Computed values

GGA-PBE predicts that Y5Si3C (space group P6_3/mcm) (uniaxial [1-100] strain of +2.4%) has an average transverse strain of -0.620 %.
r²SCAN gives Mn2Co3Pt3 (space group Pmm2) (remark: doubtful: it relaxed to a cell whose proportions differ from the given one's by over 8%) a cell volume per atom of 14 Å³/atom.